First-principles data

Q: What does PBEsol give for RuAs2 (space group Pnnm) (fixed RuP2 cell) (remark: doubtful: the gap is so narrow that the bands may be inverted)?
A: The electron band mass is 0.64 m₀.

Task: estimate the r²SCAN result for Pb3Ti2SnO9 (space group Cm) (remark: doubtful).
Answer: electron band mass 1.50 m₀

Q: What does PBEsol give for ScSn2TaO6 (space group Amm2)?
A: The electron band mass is 0.36 m₀.

Q: What does PBEsol give for BaCaTi2O6 (space group Fm-3m)?
A: The electron band mass is 0.55 m₀.

Q: What does TASK give for HfSiO4 (space group F-43m)?
A: The electron band mass is 0.65 m₀.

Q: What does LDA give for KTlTeCl6 (space group P4/nmm)?
A: The electron band mass is 0.42 m₀.

Q: What does PBE+D3(BJ) give for defect chalcopyrite HgGa2S4 (space group I-4) (under uniaxial strain of +2% in the [001] direction, other dimensions fixed)?
A: The electron band mass is 0.20 m₀.

Q: What does r²SCAN give for RbCuH2O2 (space group C2) (fixed KCuH2O2 cell)?
A: The electron band mass is 0.77 m₀.

Q: What does r²SCAN give for Pb2AlBiO6 (space group Fm-3m) (external pressure of 4 GPa)?
A: The electron band mass is 0.26 m₀.

Task: estimate the PBEsol result for ScTaO4 (space group I-4m2) (remark: doubtful).
Answer: electron band mass 0.47 m₀

Task: estimate the rev-vdW-DF2 result for Sc2InGaO6 (space group P-3m1) (+1.6% (0001) biaxial strain).
Answer: electron band mass 0.29 m₀

Task: estimate the PBEsol+D3 result for Ga2Al3P3As2 (space group R3m) (+1.5% (0001) biaxial strain).
Answer: electron band mass 0.12 m₀